crystal, case, theory, remark, result
"a 5-atom Pt cluster on W(110), with half a layer of O in threefold hollows (2×1)", lowest flat-lying form, r2SCAN+rVV10, "the flat form may be barely stable, or a saddle; the flat form isn't level", shortest Pt-Pt distance within the cluster 2.71 Å; shortest distance to a surface O atom 1.95 Å; net Bader charge on the cluster -1.93 e; net Hirshfeld spin moment on the cluster 0.0 μB; adhesion energy against the free cluster frozen in this shape (positive if bound) 17.22 eV
Pt ad-cluster of 5 atoms on Rh(111), lowest in energy among the flat-lying isomers, DFT-PBEsol, -, shortest Pt-Pt distance within the cluster 2.58 Å; shortest distance to a surface Rh atom 2.57 Å; net Bader charge on the cluster -0.69 e; net Hirshfeld spin moment on the cluster 0.0 μB; adhesion energy against the free cluster frozen in this shape (positive if bound) 13.53 eV